Simulation summary

amorphous Si42C10O64 cell representing H-free SiOC with 9 at.% C, reaction Si-O + H2 → Si-H + H-O of one molecule with one Si-O bond, single representative site in the absence of the molecule, bond length 1.61 Å, bond angle 121° at O, nearest neighbors 4 O for the attacked Si and 2 Si for the leaving O | r2SCAN+rVV10 (remark: the glass is a bond-switching model) | net atomic charge on the attacked Si (Bader) 3.25 e | net Bader charge on the departing O -1.62 e
pristine Ru(0001), C atom (bonded to F, and to 3 Ru of the surface) of intact adsorbed CF, surface concentration Γ = 0.99 nm⁻² | RPBE ΔSCF on r2SCAN+rVV10 geometries (remark: its lab check passed, but had no case like this) | binding energy Eb of the carbon 1s level with respect to the Fermi energy after calibration to one experimental line 284.88 eV
otherwise clean GaN(10-10), strained by −3.0% in its plane, reaction H* + H* → H2(g) (recombinative desorption) at two bonded surface atoms (Ga-H and N-H), 1.24 nm² cell | HSE06-D3(BJ)//r2SCAN+rVV10 (remark: r2SCAN+rVV10 missed its lab check on barriers) | E_act 2.63 eV | reverse barrier from the adsorbed products 0.74 eV
oxygen vacancy (V_O) in amorphous gallium zinc oxide with Ga:Zn = 1:5, model 1 (150 atoms/cell) | HSE06 + transition-state theory with r2SCAN prefactors (remark: a learned potential made the glass; not checked against measurements) | activation energy of the defect's diffusivity at charge +2, 100 to 400 °C 1.48 eV | log10 of the diffusion pre-exponential factor D0 in cm²/s, charge state +2, 100 to 400 °C -1.6
aqueous GaCl2(H2O)-SbH2 + OH⁻ reaction (Ga–Sb cleavage, GaSb cluster model), with 3 extra water molecules treated explicitly, 1 mol L⁻¹ etchant, via hydrolysis | ωB97M-V/C-PCM//B3LYP-D4 (remark: this method missed its lab check; the metal has fewer neighbors than in many solids, so may react far more easily than its film; the metal may hold too few waters; ωB97M-V's barriers on metals are below measured ones) | Δ‡G at 25 °C (greatest increase from the reactants or any preceding local minimum) 169.2 kJ/mol | log₁₀(k_TST/s⁻¹) per bond (25 °C, [etchant] = 1 M) -16.9
Pt(CH3)* → Pt* + CH3* on the Si-terminated PtSi(011) surface (b < a < c) | harmonic transition-state theory on optB88-vdW//rev-vdW-DF2 (remark: the same calculation in rev-vdW-DF2 missed its lab check on barriers; the barrier may be too low, as DFT didn't follow the whole path; an earlier saddle may be higher) | log10(kf/s⁻¹) at 200 °C 8.4 | log10(kf/s⁻¹) at 300 °C 9.0 | log10(kf/s⁻¹) at 400 °C 9.4 | log10 of the reverse rate constant in s⁻¹ at 300 °C, per site at unit coverages 5.2
NiSi [Pnma, no. 62], Si_i | RPBE + transition-state theory with r2SCAN vibrations (remark: the same calculation in r2SCAN missed its lab check on diffusion in compounds; its lowest form is Si on Ni's site plus Ni interstitial) | log₁₀ of the defect's own diffusivity parallel to c (cm²/s, not multiplied by defect concentration) at 300 °C -10.6
gas-phase reaction CH3CHNH → CH2CHNH + H | r2SCAN+rVV10//PBE0-D3(BJ) (remark: not checked against measurements) | ΔH_rxn at 298 K 359.1 kJ/mol
surface reaction Al(N(CH3)2)3(ads) + IrCl(CO)3(ads) → Al(N(CH3)2)3Cl(ads) + Ir(CO)3(ads) on Al/Ir-terminated IrAl(110) | rev-vdW-DF2 (remark: this method puts whole depositions too far uphill) | reaction energy with each species adsorbed separately -0.47 eV
Re [P63/mmc, no. 194], slip by 1/3[-1-123] on the (11-22) plane | LDA on r2SCAN geometries (remark: not checked against measurements) | unstable stacking energy, atoms relaxed only perpendicular to the fault plane 3068 mJ/m²
Co at the Ru(0001)/TiN(111) coincidence interface with N-terminated TiN, 1 solute per 1.01 nm², 16:13 surface unit cell match, twist angle 13.9°, TiN strain 0.3% and 0.3% | RPBE (remark: the same calculation in r2SCAN missed its lab check; an idealized interface, with no sites tried inside the TiN) | change in ideal work of separation per segregant atom, Rice-Wang thermodynamic model, segregant on the TiN fracture surface (negative if embrittling) -0.30 eV
amorphous Ta2O5 with 4.7 OH per nm² plus the O-MoO2Cl* groups left by O-H* + MoO2Cl2 → O-MoO2Cl* + HCl, reaction MoO2Cl* + H2 → MoHOCl(OH)*, supercell area of 1.27 nm² | r2SCAN+rVV10 (remark: one patch of a glass that a learned potential made; the precursor's own reaction is doubtful; the reference surface relaxed to a lower form; the slab has a lower form) | length of the H-O bond created by the reaction, measured in the product 0.97 angstrom | length of the Mo-H bond created by the reaction, measured in the product 1.72 angstrom
HfO2 in the polar orthorhombic Pca2_1 structure with Gd replacing 12.5% and Ge replacing 6.25% of the cations, charge-balanced by vacancies on 3.12% of the O sites, no applied stress, random alloy modelled by one Hf26Gd4Ge2O62 SQS, single-domain, axis convention: 1 the longest axis, 3 parallel to P on the fluorite-referenced branch | HSE06 (remark: not checked against measurements) | C11 313 GPa | C22 365 GPa | C33 365 GPa | C23 122 GPa | C13 97 GPa | C12 126 GPa
HfO2 [Pca21], interstitial H next to interstitial O, in its lowest form at each charge | r2SCAN (remark: not checked against measurements) | relaxation volume for q = -3, EF at the VBM 11.7 Å³ | relaxation volume in charge state -3 with the Fermi level at the conduction band minimum 6.4 Å³ | dE_f/dε_∥ ((001) biaxial strain, tension positive, charge state -3, EF = E_VBM) -105 meV/% | rate of change of formation energy with axial tensile strain, stress applied along [100] only, charge -3, electron chemical potential at the valence band maximum 46 meV/%
Ta-terminated rock-salt TaN(111) / MnP-type NiSi(010) junction, layers listed bottom to top, 10:3 commensurate supercell, up to 1.7% strain, close-packed directions misaligned by 7° between successive crystals | r2SCAN + Landauer transport (remark: this method missed its lab check on sharp joins of pure metals; an idealized interface; may not be converged; a lower structure may exist) | Sharvin-corrected specific resistance 2.33 fΩ m² | avg. electron reflectance as seen from the bottom TaN side 83.2 % | R̄ (incident from the upper NiSi) 48.4 % | Landauer G/A 0.2823 ×10¹⁵ S/m²
Si(100)-(2×1) passivated with one Cl per dimer atom (two per dimer), etch step (*Si)GeCl3 + Cl(g) → *Si• + GeCl4(g) (Cl• breaking the last Ge-Si back bond, from the Ge side; once the site has reacted with 2 Cl2; Ge in place of the reacting Si atom), cell area 1.18 nm² | RPBE//r2SCAN+rVV10 (remark: r2SCAN+rVV10 missed its lab check on barriers; a lower path may exist; includes the strain of a crowded layer; semilocal DFT tends to lower or remove radicals' barriers) | reaction barrier with respect to the adsorbed reactant 0.47 eV